Computed values

| Crystal | Symmetry | System | Method | Remark | Result | experiment |
|---|---|---|---|---|---|---|
| AlGaInAs₃ | P3m1, trigonal | (112̄0) surface plane, 6.2 Å thick film | HSE06@PBE | - | theoretical band gap 1.02 eV | - |
| TiMoC2 | R-3m | neutral Ti-on-Mo antisite, 28-atom cell, from the pure elements | DFT (PBE) | - | formation energy -1.82 eV | - |
| MoW₂Si₆ | C2/m, monoclinic | - | PET-MAD-S 1.6 (machine-learned potential) | without LO-TO splitting | highest zone-center phonon 438 cm⁻¹ | - |
| Al₅Ga₃P₄Sb₄ | R3m, rhombohedral | neutral Ga-site vacancy (site 2 of 3), relative to the pure elements, supercell of 48 atoms | PBE+D3(BJ) | doubtful: it includes the strain energy of another functional's geometry | formation energy 1.93 eV | - |
| MgSn₃O₄ | P1̄, triclinic | - | DFT (r2SCAN) | - | volume 17.6 Å³ per atom | - |
| B₂CTe | - | Sb incorporated on the Te sublattice in a sheet, 25% Sb doping | DFT (LDA) | - | density of states within about 0.4 eV of the Fermi level 0.202 states/eV per atom | - |
| Bi5Si3 | Pm-3m | - | DFT (r2SCAN) | - | density 8.425 g/cm³; mean distance to the nearest neighbour 3.030 Å; lattice constant a 6.060 Å; mean distance from Si to its 6 nearest neighbours 3.030 Å; mean distance from Bi to its 6 nearest neighbours 3.030 Å | - |
| Al₆Cu | C2/m, monoclinic | neutral Al-site vacancy (next to 10 Al and 2 Cu), calculated in a cell of 28 atoms | DFT (PBE) | - | density of states within about 0.4 eV of the Fermi level 0.389 states/eV per atom | - |
| silicon(IV) oxide | I4̄, tetragonal | (1 1 0) surface plane, 6.3 Å thick film | PBE+D3(BJ) | - | ionization energy 8.17 eV | SiO2 (amorphous): ionisation energy = 9.4 eV |
| NbTiO₄ | P2₁/c, monoclinic | - | DFT (PBE) | - | theoretical band gap 0.00 eV | - |
| anhydrite (CaSO4) | Cmcm | Y substituting for Ca, 1 in 8 | hybrid DFT (HSE06) | - | theoretical widest gap near the Fermi level 6.958 eV; theoretical gap between filled and empty levels 1.012 eV; net spin moment of the cell 1 μB; largest spin moment on one atom 0.394 μB | - |
| Al₂GaInSe₆ | R3, rhombohedral | - | SCAN | doubtful: it includes the strain energy of another functional's geometry | energy of mixing from GaAlSe3 and InAlSe3 in the R32 structure 2.875 meV/atom | - |